Calculated properties

Calculations on SrAs2Se4 (P1) with r2SCAN+rVV10 yield an elastic tensor component C24 of 1.0 GPa, an elastic tensor component C25 of 1.3 GPa, an elastic tensor component C26 of 0.3 GPa, an elastic tensor component C34 of 0.2 GPa, an elastic tensor component C35 of 0.7 GPa and an elastic tensor component C36 of 0.2 GPa.

Calculations on Ge₃LaPt (I4mm) with DFT-r2SCAN yield an elastic tensor component C11 of 157 GPa, an elastic tensor component C12 of 84.3 GPa, an elastic tensor component C13 of 75.5 GPa, an elastic tensor component C33 of 159 GPa, an elastic tensor component C44 of 44.7 GPa and an elastic tensor component C66 of 46.2 GPa.